crystal  space group  theory  remark  magnetic moment [μB per atom]
BaTi(BO3)2  R-3c, rhombohedral  r²SCAN+rVV10  -  0.00
SrCoMnN2  Pmmn, orthorhombic  DFT (r2SCAN)  the magnetic order is undecided  0.45